Simulation summary

[DFT (r2SCAN)] CeRhPt2 (P4/mmm): density = 15.20 g cm⁻³, crystal binding energy relative to isolated atoms = 6.12 eV per atom, total DOS at the Fermi energy = 0.81 per eV per atom
[DFT (PBE)] YCoO3 (Pnma): density = 6.21 g cm⁻³, energy above the convex hull of competing phases = 25 meV atom⁻¹, crystal binding energy relative to isolated atoms = 6.00 eV per atom
[DFT (r2SCAN)] lithium hydrogen sulfide (C2): density = 1.40 g cm⁻³, energy above the convex hull of competing phases = -25 meV atom⁻¹, crystal binding energy relative to isolated atoms = 3.15 eV per atom; vs experimental value: LiHS (P42/mmc): density = 1.38 g/cm³
[DFT (r2SCAN)] TiNb (P21/m): density = 6.65 g cm⁻³, energy above the convex hull of competing phases = 24 meV atom⁻¹, crystal binding energy relative to isolated atoms = 5.53 eV per atom, total DOS at the Fermi energy = 1.24 per eV per atom
[r2SCAN+rVV10] platinum diiodide (R-3): density = 6.69 g cm⁻³, crystal binding energy relative to isolated atoms = 3.09 eV per atom; vs experimental value: PtI2 (P21/c): density = 7.65 g/cm³; PtI2 (phase not stated): cohesive energy = 2.87 eV per atom (heats of formation)
[DFT (PBE)] MnFe2P6 (Pnnm): density = 5.03 g cm⁻³, energy above the convex hull of competing phases = 21 meV atom⁻¹, crystal binding energy relative to isolated atoms = 4.37 eV per atom, total DOS at the Fermi energy = 0.42 per eV per atom
[LAK] SrCa2P2 (P-3m1): density = 2.64 g cm⁻³, energy above the convex hull of competing phases = -51 meV atom⁻¹
[DFT (r2SCAN)] Li2CaTiO4 (Pmn21): density = 2.92 g cm⁻³, energy above the convex hull of competing phases = 31 meV atom⁻¹, crystal binding energy relative to isolated atoms = 5.59 eV per atom